Relaxed structures from a DFT study of these cases:
- Mo in place of one Ti atom in the top plane of the Si/Ti-terminated C54-TiSi2(131) surface; axes a < b < c
- Mo in place of one Ti atom 0.6 Å below the Si/Ti-terminated C54-TiSi2(131) surface; axes a < b < c
- Mo in place of one Ti atom 2.8 Å below the Si/Ti-terminated C54-TiSi2(131) surface; axes a < b < c
- Mo in place of one Ti atom 4.6 Å below the Si/Ti-terminated C54-TiSi2(131) surface; axes a < b < c

They can include metastable forms, forms that only their symmetry keeps from distorting, and reference structures, such as a clean host or a free molecule. Many lattices were held, and may come from another functional. Learned potentials proposed many of the starting structures, and made any amorphous part.

A slab (1 Mo, 40 Si and 19 Ti atoms), relaxed in rev-vdW-DF2 with the first 18 atoms held:
60
Lattice="8.3057 0 0 -4.139 8.8658 0 0 0 23.3" pbc="T T F"
Si -1.577 3.965 5.5
Si 1.216 3.954 5.54
Ti 3.972 3.96 5.52
Ti -2.25 8.393 5.52
Si 0.507 8.398 5.5
Si 3.299 8.387 5.54
Si 0.493 1.588 6.075
Si 3.285 1.577 6.115
Ti 6.042 1.582 6.095
Ti -0.18 6.015 6.095
Si 2.576 6.021 6.075
Si 5.368 6.01 6.115
Ti -0.194 3.316 7.821
Si 2.562 3.321 7.801
Si 5.355 3.31 7.841
Si -0.868 7.743 7.841
Ti 1.889 7.749 7.821
Si 4.646 7.754 7.801
Si 4.607 0.957 8.322
Si -1.615 5.389 8.327
Ti 1.864 0.941 8.363
Si 7.422 0.932 8.382
Si 1.202 5.364 8.387
Ti 3.947 5.374 8.366
Si 1.185 2.663 10.131
Ti 3.953 2.67 10.11
Si 6.705 2.672 10.096
Ti -2.271 7.104 10.109
Si 0.481 7.098 10.093
Si 3.274 7.098 10.135
Si 0.47 0.308 10.664
Si 3.245 0.301 10.676
Ti 6.005 0.297 10.668
Ti -0.216 4.723 10.682
Si 2.546 4.734 10.665
Si 5.334 4.734 10.698
Ti -0.214 2.036 12.432
Si 2.53 2.041 12.389
Si 5.344 2.012 12.449
Si 4.629 6.477 12.403
Si -0.882 6.435 12.457
Ti 1.874 6.458 12.451
Si 0.446 8.514 12.905
Si -1.641 4.081 12.964
Si 1.199 4.06 13.046
Ti 3.923 4.097 12.965
Ti -2.28 8.53 12.998
Si 3.287 8.511 12.994
Ti 3.92 1.373 14.644
Si 1.188 1.385 14.74
Si 6.566 1.399 14.699
Ti -2.292 5.826 14.682
Si 0.391 5.825 14.754
Si 3.284 5.801 14.756
Mo 1.843 7.838 14.979
Ti -0.284 3.424 15.234
Si 4.511 7.9 15.237
Si 2.522 3.468 15.264
Si 5.242 3.493 15.277
Si -0.843 7.881 15.27

A slab (1 Mo, 40 Si and 19 Ti atoms), relaxed in rev-vdW-DF2 with the first 18 atoms held:
60
Lattice="8.3057 0 0 -4.139 8.8658 0 0 0 23.3" pbc="T T F"
Si -1.577 3.965 5.5
Si 1.216 3.954 5.54
Ti 3.972 3.96 5.52
Ti -2.25 8.393 5.52
Si 0.507 8.398 5.5
Si 3.299 8.387 5.54
Si 0.493 1.588 6.075
Si 3.285 1.577 6.115
Ti 6.042 1.582 6.095
Ti -0.18 6.015 6.095
Si 2.576 6.021 6.075
Si 5.368 6.01 6.115
Ti -0.194 3.316 7.821
Si 2.562 3.321 7.801
Si 5.355 3.31 7.841
Si -0.868 7.743 7.841
Ti 1.889 7.749 7.821
Si 4.646 7.754 7.801
Si 4.609 0.955 8.326
Si -1.613 5.391 8.321
Ti 1.866 0.941 8.367
Si 7.422 0.93 8.384
Si 1.198 5.364 8.382
Ti 3.949 5.373 8.366
Si 1.182 2.661 10.134
Ti 3.945 2.673 10.103
Si 6.706 2.664 10.092
Ti -2.272 7.11 10.106
Si 0.488 7.101 10.093
Si 3.26 7.096 10.124
Si 0.464 0.307 10.673
Si 3.259 0.298 10.69
Ti 6.014 0.292 10.7
Ti -0.214 4.727 10.675
Si 2.538 4.736 10.658
Si 5.335 4.73 10.674
Si 2.54 2.032 12.382
Si -0.872 6.443 12.433
Ti 1.884 6.449 12.443
Si 4.633 6.47 12.385
Ti -0.212 2.024 12.456
Si 5.326 2.003 12.465
Si -1.647 4.079 12.874
Ti 3.92 4.096 12.939
Si 1.199 4.06 13.042
Ti -2.29 8.524 12.974
Si 0.443 8.492 12.958
Si 3.289 8.496 13.05
Mo -2.29 5.828 14.54
Si 1.23 1.385 14.732
Ti 3.93 1.381 14.674
Si 6.57 1.426 14.681
Si 0.344 5.839 14.719
Si 3.334 5.803 14.746
Ti -0.296 3.442 15.205
Si 2.521 3.494 15.241
Ti 1.823 7.843 15.212
Si 4.594 7.874 15.221
Si 5.214 3.579 15.278
Si -0.936 7.88 15.274

A slab (1 Mo, 40 Si and 19 Ti atoms), relaxed in rev-vdW-DF2 with the first 18 atoms held:
60
Lattice="8.3057 0 0 -4.139 8.8658 0 0 0 23.3" pbc="T T F"
Si -1.577 3.965 5.5
Si 1.216 3.954 5.54
Ti 3.972 3.96 5.52
Ti -2.25 8.393 5.52
Si 0.507 8.398 5.5
Si 3.299 8.387 5.54
Si 0.493 1.588 6.075
Si 3.285 1.577 6.115
Ti 6.042 1.582 6.095
Ti -0.18 6.015 6.095
Si 2.576 6.021 6.075
Si 5.368 6.01 6.115
Ti -0.194 3.316 7.821
Si 2.562 3.321 7.801
Si 5.355 3.31 7.841
Si -0.868 7.743 7.841
Ti 1.889 7.749 7.821
Si 4.646 7.754 7.801
Si 4.608 0.962 8.317
Si -1.617 5.387 8.319
Ti 1.867 0.938 8.372
Si 7.424 0.933 8.379
Si 1.205 5.359 8.382
Ti 3.946 5.375 8.37
Si 1.182 2.658 10.133
Ti 3.952 2.673 10.107
Si 6.71 2.662 10.089
Ti -2.268 7.101 10.104
Si 0.488 7.098 10.089
Si 3.274 7.101 10.127
Si 2.542 4.743 10.629
Si 0.466 0.298 10.672
Si 3.263 0.298 10.688
Ti 6.009 0.292 10.677
Ti -0.211 4.726 10.67
Si 5.338 4.726 10.679
Ti -0.208 2.028 12.432
Si 2.549 2.041 12.375
Si 5.348 2 12.442
Si -0.887 6.43 12.437
Mo 1.875 6.462 12.406
Si 4.63 6.47 12.371
Si -1.625 4.066 12.941
Si 0.429 8.502 12.922
Ti 3.938 4.096 12.966
Ti -2.287 8.523 12.966
Si 1.225 4.064 13.071
Si 3.312 8.485 13.079
Ti -2.294 5.824 14.625
Si 1.229 1.393 14.708
Ti 3.944 1.381 14.654
Si 6.579 1.433 14.687
Si 3.28 5.845 14.702
Si 0.379 5.871 14.663
Ti -0.25 3.44 15.219
Si 2.525 3.484 15.233
Si -0.932 7.914 15.249
Ti 1.817 7.88 15.218
Si 5.269 3.513 15.269
Si 4.594 7.91 15.26

A slab (1 Mo, 40 Si and 19 Ti atoms), relaxed in rev-vdW-DF2 with the first 18 atoms held:
60
Lattice="8.3057 0 0 -4.139 8.8658 0 0 0 23.3" pbc="T T F"
Si -1.577 3.965 5.5
Si 1.216 3.954 5.54
Ti 3.972 3.96 5.52
Ti -2.25 8.393 5.52
Si 0.507 8.398 5.5
Si 3.299 8.387 5.54
Si 0.493 1.588 6.075
Si 3.285 1.577 6.115
Ti 6.042 1.582 6.095
Ti -0.18 6.015 6.095
Si 2.576 6.021 6.075
Si 5.368 6.01 6.115
Ti -0.194 3.316 7.821
Si 2.562 3.321 7.801
Si 5.355 3.31 7.841
Si -0.868 7.743 7.841
Ti 1.889 7.749 7.821
Si 4.646 7.754 7.801
Si 4.62 0.948 8.338
Si -1.62 5.39 8.315
Ti 1.87 0.941 8.369
Si 7.425 0.926 8.364
Si 1.202 5.364 8.373
Ti 3.946 5.375 8.363
Si 1.18 2.664 10.128
Ti 3.951 2.675 10.101
Si 6.704 2.663 10.065
Ti -2.272 7.114 10.101
Si 0.464 7.108 10.076
Si 3.295 7.095 10.149
Si 0.464 0.311 10.661
Si 3.257 0.303 10.688
Mo 6.011 0.288 10.676
Ti -0.208 4.721 10.682
Si 2.543 4.741 10.668
Si 5.343 4.731 10.686
Si 2.56 2.037 12.39
Si -0.876 6.438 12.438
Si 4.627 6.471 12.377
Ti -0.193 2.011 12.456
Si 5.363 1.982 12.482
Ti 1.884 6.45 12.453
Si -1.623 4.06 12.928
Ti 3.94 4.092 12.947
Ti -2.294 8.532 12.948
Si 0.442 8.492 12.931
Si 1.218 4.053 13.048
Si 3.289 8.489 13.029
Ti 3.961 1.364 14.646
Ti -2.277 5.808 14.637
Si 1.259 1.372 14.748
Si 6.599 1.407 14.673
Si 0.357 5.842 14.658
Si 3.342 5.81 14.733
Ti -0.254 3.42 15.219
Si 2.544 3.474 15.234
Ti 1.817 7.847 15.2
Si 5.254 3.499 15.259
Si -3.683 7.905 15.258
Si -0.995 7.941 15.277
